Calculated properties

polar orthorhombic HfO2 (space group #29), defect pair of titanium substituting for hafnium and zirconium substituting for hafnium, charge +1, spin 1/2, about C1 symmetry, nucleus: Hf with 7 O at 2.02 to 2.22 Å, 3.16 Å from the atom with the most spin by HSE06 (remark: hardly checked against measurements for such a metal; a lower, rearranged state exists; the electron may be partly the host's own; the isotropic part lacks core polarization) → ¹⁷⁷Hf isotropic hyperfine parameter a_iso -4.49 MHz, dipolar ¹⁷⁷Hf hyperfine coupling constant T (A∥ = a_iso + 2T) 0.18 MHz